Computed values

compound; space group; system; theory; ionization potential (IP) [eV]
BiGaNi2Zr2; I-42d, No. 122; (112)-oriented surface, GaBi-terminated, with 2 Ni beneath, from the bulk band edges; r2SCAN; 5.05
La2Si2O7; C2/m; (010) surface, ending in La over 2 O, from the bulk band edges; r2SCAN; 4.99
pyromorphite (ClO12P3Pb5); -; (10-12)-oriented surface, terminated by O (out of Pb2O), with O (out of Pb2O2), O, a half-occupied layer of Pb2P2O2, Pb2O (out of Pb2O2), 2 Pb (out of Pb2O) and O beneath, from the bulk band edges; r2SCAN; 6.56
C6H6CdN10O2S; P-1, No. 2; (010)-oriented surface, H-terminated, with a half-occupied layer of H and O beneath, from the bulk band edges; HSE06; 6.05
PbSb2Te4; R-3m, No. 166; (10-14)-oriented surface, terminated by a half-occupied layer of Pb, with Te beneath, from the bulk band edges; r²SCAN+rVV10; 4.50
Na2Sn(OH)6; R-3; (0001) surface, ending in 3 H over 3 O, from the bulk band edges; HSE06; 6.52
Ba4O10PtTi2; Cmce, No. 64; (010)-oriented surface, BaO-terminated, with Ti beneath, from the bulk band edges; HSE06; 4.11
KP3Si2; C2/c, No. 15; (11-1)-oriented surface, terminated by 2 P, with Si and 2 P beneath, from the bulk band edges; r2SCAN; 4.68
CaO8P2Zn2; P-1, No. 2; (100)-oriented surface, terminated by 3 O, with ZnO beneath, from the bulk band edges; HSE06; 8.88
Cd3Mg2Se5; I-4m2, No. 119; (100)-oriented surface, Cd3Mg2Se5-terminated, with Cd3Mg2Se5 beneath, from the bulk band edges; r²SCAN+rVV10; 6.22
Cl18Nb6Rb2V; R-3, No. 148; (10-11)-oriented surface, Cl-terminated, with V beneath, from the bulk band edges; HSE06; 5.67
YZr4O9; P1; (203) surface, ending in Zr2O4 over YZrO3, from the bulk band edges; r2SCAN; 2.61
AlCa3Na3P4; P63mc, No. 186; (21-30)-oriented surface, terminated by Na (out of NaCa), with Ca, Na (out of NaAlP), P, P, Ca, Na, P, AlP (out of NaAlP), Ca (out of NaCa) and NaCa beneath, from the bulk band edges; HSE06; 2.83
quadruple perovskite CaCu3Mn4O12; Im-3, No. 204; (110)-oriented surface, terminated by 2 O, with O beneath, from the bulk band edges; HSE06; 7.27
NaNbS2; P63/mmc, No. 194; (10-14)-oriented surface, S-terminated, with S beneath, from the bulk band edges; r2SCAN; 3.36
Ga2Se2Te; I41md, No. 109; (101)-oriented surface, terminated by a half-occupied layer of Ga, with 3 Se beneath, from the bulk band edges; HSE06; 5.53
Cu2Ga2Te3Se; C2; (110) surface, ending in Cu over Te and Cu, from the bulk band edges; HSE06; 5.13
C2N7PtSr6; P21212, No. 18; (110)-oriented surface, terminated by 2 Sr, with N, C, Sr, N, 2 N, N, Sr, C, N, 2 Sr, Sr, N, Sr, N and 2 N beneath, from the bulk band edges; r2SCAN; 2.52
P4SiSnZn2; I-4, No. 82; (110)-oriented surface, ZnSnP2-terminated, with P beneath, from the bulk band edges; HSE06; 5.66
Ba3O4Sr; Cmmm, No. 65; (201)-oriented surface, Ba3O4Sr-terminated, with Ba3O4Sr beneath, from the bulk band edges; HSE06; 3.92
GeSi3; P-4m2, No. 115; (101)-oriented surface, GeSi-terminated, with 2 Si beneath, from the bulk band edges; r2SCAN; 5.21
bridgmanite (MgO3Si); Pnma, No. 62; (120)-oriented surface, O-terminated, with O and MgO beneath, from the bulk band edges; r2SCAN; 7.38
1:2 ordered perovskite Ba3MgNb2O9; -; (0001)-oriented surface, terminated by a half-occupied layer of Mg, with BaO3 beneath, from the bulk band edges; r2SCAN; 4.11
Cr2O8SrZn; R-3, No. 148; (11-212)-oriented surface, terminated by 2 O (out of Cr2O8SrZn), with SrZnCr2O6 (out of Cr2O8SrZn) and Cr2O8SrZn beneath, from the bulk band edges; r2SCAN; 8.18